Simulation summary

Formula, Space group, Method, Incompressibility [GPa]
Pb2ZnSnSe4, "P2/m, no. 10", PET-OMAD-S (machine-learned potential), 54
Mg2RuSn, "P63/mmc, no. 194", PBEsol, 92